Q: What does GGA-PBE give for a neutral Si antisite on the Nb site (SiNb) in NbSi2C3 (P3m1, No. 156) (24-atom supercell)?
A: The density of states within about 0.4 eV of the Fermi energy is 0.261 states/eV per atom.

Q: What does GGA-PBE give for CrMo2B12 (Immm, No. 71)?
A: The density of states within about 0.4 eV of the Fermi energy is 0.118 states/eV per atom.

Task: estimate the WC result for TiMo3C2N2 (P-3m1, No. 164).
Answer: density of states within about 0.4 eV of the Fermi energy 0.336 states/eV per atom

Q: What does SCAN give for a Bi dopant on a Sn site (BiSn) (4-fold site) in Sn5C3 (P-43m, No. 215) (1/20 substitution)?
A: The density of states within about 0.4 eV of the Fermi energy is 0.239 states/eV per atom.

Q: What does GGA-PBE give for a Mg dopant on an Au site (MgAu) in Li2AuP (P63/mmc, No. 194) (dopant: Mg, 12.5%)?
A: The density of states within about 0.4 eV of the Fermi energy is 0.113 states/eV per atom.

Q: What does GGA-PBEsol give for a neutral Pt vacancy (site 2 of 3) in Pt3Zn3Al2 (Pm) (32-atom cell)?
A: The density of states within about 0.4 eV of the Fermi energy is 0.284 states/eV per atom.

Q: What does GGA-PBEsol give for a Ta dopant on a W site (TaW) (site 2 of 4) in W4Re3 (I4mm, No. 107) (dopant: Ta, 25%)?
A: The density of states within about 0.4 eV of the Fermi energy is 0.750 states/eV per atom.

Q: What does r2SCAN meta-GGA give for a neutral Ni antisite on the Pd site (NiPd) in PdNiSi (P31m, No. 157) (27-atom supercell)?
A: The density of states within about 0.4 eV of the Fermi energy is 0.223 states/eV per atom.

Q: What does PW91 give for a neutral Ti vacancy (VTi) (next to 2 C and 4 N) in Ti2CN (P4/mmm, No. 123) (32-atom supercell)?
A: The density of states within about 0.4 eV of the Fermi energy is 0.245 states/eV per atom.

Task: estimate the r2SCAN meta-GGA result for B substituting for C (next to 6 Ta) in TiTa3Al2C2 (P3m1) (1 in 8).
Answer: density of states within about 0.4 eV of the Fermi energy 0.307 states/eV per atom

Task: estimate the MS2 result for a neutral Ni-on-Si antisite in Ni2Si (Pnma) (24-atom cell).
Answer: density of states within about 0.4 eV of the Fermi energy 0.545 states/eV per atom

Task: estimate the GGA-PBEsol result for a Ta dopant on a Ti site (TaTi) in TiNbB2 (Amm2, No. 38) (1/7 substitution) (remark: doubtful: it relaxed to a cell whose proportions differ from the given one's by over 8%).
Answer: density of states within about 0.4 eV of the Fermi energy 0.378 states/eV per atom

Q: What does vdW-DF-cx give for ordered NbWS3Te0.5Se0.5 (Pm, No. 6) (remark: doubtful)?
A: The density of states within about 0.4 eV of the Fermi energy is 0.443 states/eV per atom.

Q: What does GGA-PBE give for a S dopant on a N site (SN) (site 1 of 4) in Hf2Ti3CN4 (R3m, No. 160) (dopant: S, 6.25%) (remark: doubtful: the k-mesh, or the interpolation on it, may be too coarse)?
A: The density of states within about 0.4 eV of the Fermi energy is 0.328 states/eV per atom.

Task: estimate the GGA-PBE result for a neutral Ta vacancy in Zr2TaCo2Si3 (Cmc21) (48-atom cell).
Answer: density of states within about 0.4 eV of the Fermi energy 0.682 states/eV per atom

Task: estimate the PW91 result for Nb2SC MAX phase (P63/mmc, No. 194).
Answer: density of states within about 0.4 eV of the Fermi energy 0.439 states/eV per atom